DFT results

K2Ir(NH3)Cl5 in Pnma
functional: DFT (r2SCAN)
field gradient Vzz (K): 0.87 ×10²¹ V/m²
field gradient's asymmetry (K): 0.49
quadrupole coupling size (K): 1.28 MHz
highest NQR line (K): 0.663 MHz
field gradient Vzz (N): -2.09 ×10²¹ V/m²
field gradient's asymmetry (N): 0.08